At the HSE level, Hf<sub>3</sub>Zr<sub>3</sub>In in P6<sub>3</sub>/m, no. 176 shows an electronic DOS in a window of about ±0.4 eV centered on the Fermi energy of 0.704 states/eV per atom.

According to HSE, the (10-10) surface of Hf<sub>2</sub>AlC MAX phase in P6<sub>3</sub>/mmc, no. 194 (11.2 Å slab) (remark: doubtful: it includes the strain energy of another functional's geometry) has a surface formation energy of 2.64 J/m2.

According to HSE, gallium replacing boron (next to 2 As and 2 Sb) in B<sub>5</sub>P<sub>2</sub>As<sub>2</sub>Sb in Imm2, no. 44 (1 in every 25 substituted) (remark: doubtful: it includes the strain energy of another functional's geometry) has a substitution energy E<sub>sub</sub> of 1.38 eV.

At the HISS level, the (11-20) surface of corundum-type In2O3 in R-3c (5.5 Å film) shows a theoretical smallest direct gap of 3.017 eV. In experiments on bulk In2O3 (bixbyite, Ia-3), the band gap is 2.9 eV (direct).

At the r²SCAN level, a (001) film of Au2Cu3 (about 15 Å thick, with Li for the outermost Au) (remark: doubtful) shows an electronic DOS in a window of about ±0.2 eV centered on the Fermi energy of 0.354 states/eV per atom.

At the r²SCAN level, the (101) surface of Nb<sub>8</sub>Au in I4/mmm, no. 139 (12.7 Å slab) shows an electronic DOS in a window of about ±0.2 eV centered on the Fermi energy of 0.959 states/eV per atom.

According to r²SCAN, a neutral gallium-on-strontium antisite in SrRhAuGa<sub>2</sub> in P4/nmm, no. 129 (supercell size: 30 atoms) has an electronic DOS in a window of about ±0.4 eV centered on the Fermi energy of 0.399 states/eV per atom.

According to HSE, a neutral missing bromine atom in a sheet of YBr<sub>3</sub> (supercell size: 32 atoms) (remark: doubtful: the cell's symmetry or starting geometry may have kept it from a lower structure) has a theoretical maximum gap around the Fermi energy of 4.717 eV and a maximum site-projected spin moment of 0.122 Bohr magnetons.

According to r²SCAN, mercury replacing silver in Ag<sub>2</sub>MnF<sub>5</sub> in C2/c, no. 15 (1 in every 8 substituted) has a net spin magnetisation per cell of 1 Bohr magnetons and a maximum site-projected spin moment of 3.429 Bohr magnetons.

According to rev-vdW-DF2, the neutral nitrogen interstitial in Sc<sub>2</sub>S in P6<sub>3</sub>mc, no. 186 (24-site supercell, μ_Sc at the Sc-rich limit) (remark: doubtful: it includes the strain energy of another functional's geometry) has a formation energy of -4.05 eV.

At the MS1 level, cubic V<sub>3</sub>Si shows an electronic DOS in a window of about ±0.4 eV centered on the Fermi energy of 1.193 states/eV per atom.

At the HSE level, a neutral tellurium-on-mercury antisite (site 3 of 3) in MgHg<sub>3</sub>Zn<sub>2</sub>Te<sub>6</sub> in P3m1, no. 156 (supercell size: 36 atoms, reference: pure elements) (remark: doubtful: it includes the strain energy of another functional's geometry) shows a formation energy of 2.14 eV.

At the SevenNet-0 (machine-learned potential) level, BaTiV<sub>2</sub>O<sub>8</sub> in P-3m1, no. 164 shows a wavenumber of the lowest-lying optical phonon at the Brillouin zone centre (negative if imaginary) of -43.89 cm⁻¹.

According to GGA-PBEsol, a neutral missing hafnium atom (next to 2 Ga, 2 Hf and 10 Zn) in Hf<sub>2</sub>Zn<sub>3</sub>Ga in Pmm2, no. 25 (supercell size: 36 atoms, reference: pure elements) has a formation energy of 2.65 eV.

At the vdW-DF-cx level, a freestanding sheet of ordered GaSe<sub>0.5</sub>S<sub>0.5</sub> shows a theoretical band gap of 2.18 eV.

At the r2SCAN+D3(BJ) level, ordered CaAgTeI<sub>0.25</sub>Cl<sub>0.75</sub> in Cm, no. 8 shows an average electron effective mass of 0.32 m₀.